r²SCAN-D4//ωB97X-D3(BJ) predicts that electron-impact ion-pair formation from gas-phase InF3(CO) giving InF2(CO)⁺ and F⁻ (remark: not checked against measurements) has a 0 K thermochemical threshold energy of 9.53 eV. optB88-vdW//rev-vdW-DF2 gives the reaction C2* → 2 C* on Co/Si-terminated CoSi(100) precovered with 15.4 Si per nm² (1.17 nm² cell) (remark: the same calculation in rev-vdW-DF2 missed its lab check on clean surfaces' barriers; the surface itself rearranges; the layer rearranges into a higher form than its reference, and a lower one may exist) an E_a from the adsorbed reactant of 1.10 eV, a reverse reaction barrier with respect to separately adsorbed products of 1.88 eV and a coverage-induced shift of the transition-state energy from its clean-surface value, both relative to the gas phase of -1.38 eV. r²SCAN+rVV10 gives a surface Si atom (bonded to Cl, 2 Si and Ge; 2.1 Å below the surface's top heavy atom) of (100)-oriented Si0.5Ge0.5 in the 2×1 dimer reconstruction with one chemisorbed Cl at every dimer atom (remark: one random arrangement of the alloy) a d_Si-Cl of 2.05 angstrom, a minimum bond distance r_min(Si–Si) of 2.35 angstrom, a longest Si–Si bond length of 2.36 angstrom and a d_Si-Ge of 2.47 angstrom. r²SCAN+rVV10 predicts that the reaction Si2H6 → SiH3* + SiH3* (dissociative adsorption) on uncovered TiN(100) surface (1.16 nm² cell) has a ZPE contribution to the surface reaction barrier E_a, referenced to the adsorbed reactant of -0.03 eV, a ZPE(TS) − ZPE(separated reactants) of 0.01 eV, a ZPE correction to the adsorption energy of the unreacted adsorbed state of 0.04 eV and a change in zero-point energy from the separated reactants to the product of 0.07 eV.